First-principles data

Si-O bond breaking by OH⁻(aq) in SiO2 modeled as a SiF3-OSi(OSiH3)3 cluster, 1 M etchant, 3 more waters treated explicitly, associative channel; ωB97M-V/SMD//B3LYP-D4 (remark: this method missed its lab check); contribution of the gas-phase electronic energy to Δ‡G at T = 25 °C: 143.7 kJ/mol; ΔΔG‡_solv (continuum model, 25 °C): -71.6 kJ/mol; zero-point energy contribution to the Gibbs free energy of activation at 25 °C: -9.9 kJ/mol; thermal enthalpy part of the Gibbs energy barrier at 25 °C: -7.0 kJ/mol; entropy term (-TΔS) of the free energy barrier at 25 °C: 14.1 kJ/mol